Zr2CO (C2/c) by DFT-r2SCAN -> E_f -1.9 eV atom⁻¹
Pd5Si2 (C2/c) by DFT-r2SCAN -> E_f -0.6 eV atom⁻¹
Au2ThF8 (P-1) by r2SCAN+rVV10 -> E_f -2.5 eV atom⁻¹
Mg3MnTe4 (P-3m1) by DFT-r2SCAN -> E_f -0.9 eV atom⁻¹
Ti3SnO8 (P2/m) by r2SCANh -> E_f -3.0 eV atom⁻¹
Ag2BeSiS4 (I-4) by r2SCANh -> E_f -0.7 eV atom⁻¹
Ta4BS5 (C2/m) by DFT-r2SCAN -> E_f -1.2 eV atom⁻¹
SrPdTeO6 (P312) by DFT-r2SCAN -> E_f -1.5 eV atom⁻¹
NaPbF3 (Pnma) by DFT-r2SCAN -> E_f -2.7 eV atom⁻¹
Y2OS2 (P21/c) by DFT-r2SCAN -> E_f -3.0 eV atom⁻¹
Sr2Ti6O13 (C2/m) by r2SCAN+U -> E_f -3.3 eV atom⁻¹
4H-CdBr2 by HSE06+D3 -> E_f -1.0 eV atom⁻¹; vs experiment: CdBr2 (hexagonal): formation enthalpy = -316 kJ/mol (298 K)
LaIrPdGe2 (P4/nmm) by DFT-r2SCAN -> E_f -0.9 eV atom⁻¹
InAsSe3 (Cmc21) by HSE06+D3 -> E_f -0.4 eV atom⁻¹
LaHfPd6 (P4/mmm) by DFT-r2SCAN -> E_f -0.8 eV atom⁻¹
Ca2PbSiN4 (I-42m) by DFT-r2SCAN -> E_f -0.6 eV atom⁻¹
BaSbO2Cl (Cmcm) by r2SCANh -> E_f -2.3 eV atom⁻¹
Ge2Se3 (P-3m1) by optB86b-vdW -> E_f -0.2 eV atom⁻¹
Ag4SnSe5 (I4/m) by optB86b-vdW -> E_f -0.1 eV atom⁻¹
Ti4GeN3 (P63/mmc) by DFT-r2SCAN -> E_f -1.6 eV atom⁻¹
wurtz-stannite Cu2FeSiS4 by DFT-r2SCAN -> E_f -0.6 eV atom⁻¹
Hf3AlN (Cmcm), nonmagnetic calculation by DFT-r2SCAN -> E_f -1.1 eV atom⁻¹
MnAl3 (I4/mmm) by revTPSS -> E_f -0.2 eV atom⁻¹; vs experiment: MnAl3 (phase not stated): formation enthalpy = -15.3 kcal/mol (298 K)
Rh7Pt2 (C2/m) by rev-vdW-DF2 -> E_f 0.0 eV atom⁻¹